Calculated properties

formula & symmetry & experiment & theory & elastic Debye temperature [K] \\
\hline
Ti₂VW & Fm3̄m, cubic & - & PBEsol & 268.5 \\
NiAuAl₂ & P3m1, trigonal & - & PBEsol & 274.8 \\
CaZrSiGeO₇ & P1, triclinic & - & MACE-MPA-0 (machine-learned potential) & 530.7 \\
La₂CuAuZn₄Sn₂ & Amm2, orthorhombic & - & PET-OMAD-S (machine-learned potential) & 222.6 \\
B₃PAsSb & Cm, monoclinic & - & PET-OMAD-S (machine-learned potential) & 596.9 \\
ordered Ta₀.₅Nb₀.₅MoP₂ & Amm2, orthorhombic & - & PBEsol & 543.6 \\
Cs4PI & R-3m & - & HSE06 & 87.09 \\
SiC (silicon carbide) & I2₁2₁2₁, orthorhombic & SiC (phase not stated): Debye temperature 1200 K (298 K) & PET-OMAD-S (machine-learned potential) & 948.5 \\